Calculated properties

We ran rev-vdW-DF2 on the surface reaction CH3OH_ads → CH3_ads + OH_ads on NbSi2(10-12), Si termination (remark: a structure isn't fully relaxed; a lower path, on which other bonds change too, may exist) and found that its C-O distance in the transition state (breaking bond) is 2.26 Å, its magnitude of the transition state's imaginary frequency (rigid slab) is 135 cm-1, its net Bader charge on the adsorbate in the transition state is -0.65 e and its zero-point correction to the forward barrier is -0.17 eV.
We ran rev-vdW-DF2 on the reaction CH2OH* → CH2* + OH* on Al/Co-terminated CoAl(110) and found that its C-O distance in the transition state (breaking bond) is 1.89 Å, its magnitude of the transition state's imaginary frequency (rigid slab) is 288 cm-1, its net Bader charge on the adsorbate in the transition state is -0.92 e and its zero-point correction to the forward barrier is -0.06 eV.
When HCOOH(ads) → HCO(ads) + OH(ads) on Co(0001) is calculated with rev-vdW-DF2 (remark: the barrier may be far too high, as the path may not begin at the reactant's lowest pose), the C-O distance in the transition state (breaking bond) is 1.71 Å, the magnitude of the transition state's imaginary frequency (rigid slab) is 266 cm-1, the net Bader charge on the adsorbate in the transition state is -0.72 e and the zero-point correction to the forward barrier is -0.07 eV.
When COH(ads) → OH(ads) + C(ads) on Si-terminated Mo3Si(110) is calculated with rev-vdW-DF2, the C-O distance in the transition state (breaking bond) is 1.87 Å, the magnitude of the transition state's imaginary frequency (rigid slab) is 352 cm-1, the net Bader charge on the adsorbate in the transition state is -1.74 e and the zero-point correction to the forward barrier is -0.04 eV.
When the reaction CHCCHCO* → CHCCHC* + O* on Rh(111) is calculated with rev-vdW-DF2, the C-O distance in the transition state (breaking bond) is 1.93 Å, the magnitude of the transition state's imaginary frequency (rigid slab) is 440 cm-1, the net Bader charge on the adsorbate in the transition state is -1.02 e and the zero-point correction to the forward barrier is -0.05 eV.
We ran rev-vdW-DF2 on the reaction CHCO* → CHC* + O* on Ru(0001) precovered with 11.8 O per nm² (1.02 nm² cell) and found that its C-O distance in the transition state (breaking bond) is 1.83 Å, its magnitude of the transition state's imaginary frequency (rigid slab) is 475 cm-1, its net Bader charge on the adsorbate in the transition state is -0.97 e and its zero-point correction to the forward barrier is -0.07 eV.
We ran rev-vdW-DF2 on oxygen transfer from CH3O* to the Sc/Si-terminated ScSi(010) surface (c < a < b axis convention) to give CH3* and O* and found that its C-O distance in the transition state (breaking bond) is 2.10 Å, its magnitude of the transition state's imaginary frequency (rigid slab) is 486 cm-1, its net Bader charge on the adsorbate in the transition state is -1.16 e and its zero-point correction to the forward barrier is -0.13 eV.
We ran rev-vdW-DF2 on the loss of one O atom from adsorbed CH2C(O)CHC(O)O to the Cu(111) surface, leaving CH2C(O)CHCO* and O* and found that its C-O distance in the transition state (breaking bond) is 2.13 Å, its magnitude of the transition state's imaginary frequency (rigid slab) is 243 cm-1, its net Bader charge on the adsorbate in the transition state is -1.39 e and its zero-point correction to the forward barrier is -0.06 eV.
We ran rev-vdW-DF2 on the formation of surface-bound EtCp and one O adatom from the adsorbed ring species cyclo[C(CH2CH3)(O)CHCHCHCH] on Mo(110) and found that its C-O distance in the transition state (breaking bond) is 1.80 Å, its magnitude of the transition state's imaginary frequency (rigid slab) is 396 cm-1, its net Bader charge on the adsorbate in the transition state is -1.66 e and its zero-point correction to the forward barrier is -0.05 eV.
When CHOH(ads) → CH(ads) + OH(ads) on Pt(111) is calculated with rev-vdW-DF2, the C-O distance in the transition state (breaking bond) is 2.22 Å, the magnitude of the transition state's imaginary frequency (rigid slab) is 298 cm-1, the net Bader charge on the adsorbate in the transition state is -0.32 e and the zero-point correction to the forward barrier is -0.08 eV.
When the surface reaction CH3OH_ads → CH3_ads + OH_ads on CoSi2(111), Si termination is calculated with rev-vdW-DF2, the C-O distance in the transition state (breaking bond) is 2.29 Å, the magnitude of the transition state's imaginary frequency (rigid slab) is 220 cm-1, the net Bader charge on the adsorbate in the transition state is -0.56 e and the zero-point correction to the forward barrier is -0.18 eV.
When the reaction CHOH* → CH* + OH* on Al/Sc-terminated Al3Sc(111) is calculated with rev-vdW-DF2, the C-O distance in the transition state (breaking bond) is 1.97 Å, the magnitude of the transition state's imaginary frequency (rigid slab) is 363 cm-1, the net Bader charge on the adsorbate in the transition state is -1.76 e and the zero-point correction to the forward barrier is -0.07 eV.
When the reaction CH3CH(CH3)NCH(O)CHNCH(CH3)CH3* → iPr-dad* + O* on Ni(111) (iPr-dad: 1,4-diisopropyl-1,4-diazabutadiene) is calculated with rev-vdW-DF2, the C-O distance in the transition state (breaking bond) is 1.73 Å, the magnitude of the transition state's imaginary frequency (rigid slab) is 385 cm-1, the net Bader charge on the adsorbate in the transition state is -1.27 e and the zero-point correction to the forward barrier is -0.05 eV.
When HCO* → CH* + O* on the Al-terminated Al3Ta(110) surface is calculated with rev-vdW-DF2, the C-O distance in the transition state (breaking bond) is 1.76 Å, the magnitude of the transition state's imaginary frequency (rigid slab) is 331 cm-1, the net Bader charge on the adsorbate in the transition state is -2.19 e and the zero-point correction to the forward barrier is -0.04 eV.
When the bond scission of adsorbed COOH that gives CO* and OH* on Si-terminated WSi2(112) with the tetragonal crystal structure is calculated with rev-vdW-DF2, the C-O distance in the transition state (breaking bond) is 1.69 Å, the magnitude of the transition state's imaginary frequency (rigid slab) is 245 cm-1, the net Bader charge on the adsorbate in the transition state is -0.89 e and the zero-point correction to the forward barrier is -0.06 eV.
When the reaction CHOH* → CH* + OH* on Si-terminated tetragonal MoSi2(112) is calculated with rev-vdW-DF2, the C-O distance in the transition state (breaking bond) is 1.79 Å, the magnitude of the transition state's imaginary frequency (rigid slab) is 344 cm-1, the net Bader charge on the adsorbate in the transition state is -1.43 e and the zero-point correction to the forward barrier is -0.04 eV.